DFT results

Calculations on TiSi<sub>2</sub>C<sub>3</sub> (I-4m2, #119) (+1% (001) biaxial strain, out-of-plane dimension fixed) with DFT-PBE yield a calculated direct band gap of 0.870 eV.